First-principles data

LAK on r2SCAN geometries predicts that an O atom (bonded to 3 Ga at 1.78 to 1.96 Å) in a-InGaZnO4 cooled at a rate of 270 × 10¹² K/s (sample 7, generated by quenching, no defect introduced) (remark: such values missed their lab check; a learned potential made the glass) has a C_Q (e²qQ/h) of ¹⁷O of 4.39 MHz.